DFT results

| crystal | theory | p-type pinning energy E_pin(p) − E_VBM [eV] | depth of the n-type pinning level below EC [eV] |
|---|---|---|---|
| brannerite-type V2ZnO6 | r2SCAN with HSE06 band edges | 1.76 | 0.70 |